At the BLYP level, a (100) film of W5Mo4 (about 9 Å thick, with Ta for the outermost W) (remark: doubtful) shows a density of states within about 0.2 eV of the Fermi energy of 0.878 states/eV per atom.
According to r2SCAN meta-GGA, the Mo₃W₂Ta₃(010) surface (Immm, orthorhombic) (4.5 Å film) has a density of states within about 0.2 eV of the Fermi energy of 1.073 states/eV per atom.
According to DFT-LDA, a lanthanum atom occupying a barium lattice site in beta-Cu₂BaS₂ (1 in 5) (remark: doubtful) has a net magnetic moment of the simulation cell (spin only) of 0.406 Bohr magnetons and a highest spin magnetic moment among all atomic sites of 0.090 Bohr magnetons.
At the PET-MAD-S 1.6 (machine-learned potential) level, Zn₃CdS₂Te₂ (P3m1, trigonal) shows a volume per atom of 25 Å3/atom.
According to DFT (PBEsol), a neutral Ga interstitial in SrAg2InGa (Imm2) (25-atom cell) has a density of states within about 0.4 eV of the Fermi energy of 0.417 states/eV per atom.
According to HSE12+SOC, a (110) film of InZnSr₄ (about 8 Å thick, with Cd for the outermost In) has a calculated E_g of 0.0 eV.
At the DFT (PBEsol) level, a mercury atom occupying a zinc lattice site in wurtzstannite SnZnCu₂S₄ (1 in 4) shows a substitutional energy of 1.3 eV.
At the rSCAN level, Si substituting for Al in AlB2N3 (P63mc) (25% Si) shows a calculated largest E_g near the Fermi energy of 1.761 eV and a calculated occupied-unoccupied gap of 0.617 eV.
At the DFT-LDA level, the PdMgSrSi₂(100) surface (I4̄m2, tetragonal) (4.2 Å film) shows a WF of 2.4 eV.
At the HSE06 hybrid DFT level, In₃Hg₂Li₃SeS₇ (P1, triclinic) shows a mean nearest-neighbour (NN) distance of sulfur for a coordination number of 4 of 2.490 Å.
According to HISS, the ZnCuPt₂Sc₄(112̄0) surface (R3̄m, rhombohedral) (11.5 Å film) has a WF of 3.8 eV.
At the HSE06 hybrid DFT level, the CoAs₂O₆(112̄0) surface (P3̄1m, trigonal) (7.2 Å film) (remark: not the ground state) shows an electron affinity χ of 4.9 eV.